Simulation summary

Calculations on Sc₃MnO₆ (R3̄) with HSE yield a computed band-gap energy of 1.84 eV.
Calculations on smithsonite (ZnCO3) (R-3c) with an optimally tuned hybrid (PBE-based, with a spin-orbit correction) yield a min. direct gap minus Eg (optimally tuned hybrid DFT) of 1.01 eV.
With G0W0 with the Bethe-Salpeter equation (from r2SCAN), we obtain for Bi₂GeSe₄ (R3m) a computed optical bandgap at the G0W0/BSE level of 0.39 eV, a lowest direct exciton energy (G0W0+BSE) of 0.41 eV and a computed binding energy of the exciton associated with the optical gap of 0.05 eV.
With RPBE, we obtain for the CoFe₂B₂(1 1 1) surface (Cmmm) (slab: large) an adsorption energy of atomic hydrogen at the GGA-RPBE level of -0.46 eV, an adsorption energy of atomic chlorine at the GGA-RPBE level of -0.89 eV and a difference in energy of adsorption (H minus Cl) at the GGA-RPBE level of 0.44 eV.